Computed values

## Ni4AuGa3 in P4/mmm
HSE12s+SOC results
density of states within about 0.2 eV of the Fermi level: 0.375 states/eV per atom

## rhombohedral NiPdO$_2$ in #166
r²SCAN+SOC results
density of states within about 0.2 eV of the Fermi level: 0.586 states/eV per atom
mean Fermi velocity: 3.070 10⁵ m/s

## tetragonal AlGa$_2$HgBa in #119
MS2 results
density of states within about 0.2 eV of the Fermi level: 0.300 states/eV per atom

## LiHgN in R3m
r²SCAN results
density of states within about 0.2 eV of the Fermi level: 0.249 states/eV per atom

## orthorhombic Cu$_3$Pd in #63, constrained to the PdZn$_3$ lattice
r²SCAN results
density of states within about 0.2 eV of the Fermi level: 0.335 states/eV per atom

## orthorhombic Zn$_3$Ir$_3$Mg$_2$ in #38
r²SCAN+SOC results
density of states within about 0.2 eV of the Fermi level: 0.469 states/eV per atom

## cubic Hf$_4$BN$_3$ in #221
r²SCAN+SOC results
density of states within about 0.2 eV of the Fermi level: 0.259 states/eV per atom

## orthorhombic AuPtRhTi in #47, constrained to the ZrRhPtAu lattice
r²SCAN+SOC results
remark: doubtful: the average over energy may be far from the value at the Fermi level itself, and can even change the other way
density of states within about 0.2 eV of the Fermi level: 0.378 states/eV per atom

## tetragonal Mn$_3$AsTe$_4$ in #121
GGA-PBEsol results
remark: not the ground state
density of states within about 0.2 eV of the Fermi level: 0.792 states/eV per atom
spin polarisation near the Fermi level: -60.59 %
largest spin moment on one atom: 4.220 μB

## γ-CuTi-type AgTi, shear strain of +3.6% between the [100] and [001] directions
DFT-LDA results
density of states within about 0.2 eV of the Fermi level: 0.517 states/eV per atom
mean Fermi velocity: 3.539 10⁵ m/s
energy relative to the unstrained cell: 4.545 meV/atom
shear stress: 2.513 GPa

## Au3InSb2 in I4/mmm, +3.6% shear strain between [100] and [001]
r²SCAN+D4 results
density of states within about 0.2 eV of the Fermi level: 0.392 states/eV per atom

## rhombohedral Zr$_2$CdN in #166, constrained to the MgZr$_2$N lattice
LAK results
density of states within about 0.2 eV of the Fermi level: 0.519 states/eV per atom
mean Fermi velocity: 4.102 10⁵ m/s

## trigonal ordered Sn$_{0.5}$Ge$_{1.5}$C in #156, ε$_{biax}$ = +0.8% in the (0001) plane
OFR2 results
density of states within about 0.2 eV of the Fermi level: 0.112 states/eV per atom
energy relative to the unstrained cell: 0.954 meV/atom
mean in-plane stress, positive in tension: 1.704 GPa

## Hf2Ga in I4/mmm, on the lattice of Ti2Ga
HSE results
density of states within about 0.2 eV of the Fermi level: 0.335 states/eV per atom
mean Fermi velocity: 6.619 10⁵ m/s

## trigonal MoNbAs$_2$ in #156
GGA-PBEsol results
density of states within about 0.2 eV of the Fermi level: 0.520 states/eV per atom
shear modulus (Hill average): 109.9 GPa
Young's modulus (Hill average): 275.4 GPa
elastic constant C11: 257.6 GPa
elastic constant C12: 108.9 GPa
elastic constant C13: 155.4 GPa

## orthorhombic NiRhRuTa in #47
DFT-LDA results
density of states within about 0.2 eV of the Fermi level: 0.856 states/eV per atom
mean Fermi velocity: 3.509 10⁵ m/s